| Crystal | Symmetry | System | Method | Calculated band gap [eV] |
|---|---|---|---|---|
| Sn2InPdBa(100) surface | I4mm, tetragonal | 7.3 Å film | r2SCAN+SOC | 0.00 |
| Ti3Fe2Pd | P4/mmm | (110) surface, 6.1 Å film | PBEsol+DMFT | 0.00 |
| Pd2SrBaP2(11-20) surface | P-3m1, trigonal | 4.1 Å film | mBEEF | 0.00 |
| scheelite-type NdAsO4(001) surface | - | 5.7 Å film | DFT (PBEsol) | 0.39 |
| Al4Y5La | P4/mmm, tetragonal | - | HSE06 hybrid DFT | 0.00 |
| Sn4Pd2La3 | C2/m, monoclinic | - | HSE06 hybrid DFT | 0.00 |
| ZnCaAsH(11-20) surface | R-3m, rhombohedral | 8.2 Å film | HSE06 hybrid DFT | 2.10 |
| IrRuMo4WTa | Pmm2, orthorhombic | - | DFT (PBEsol) | 0.00 |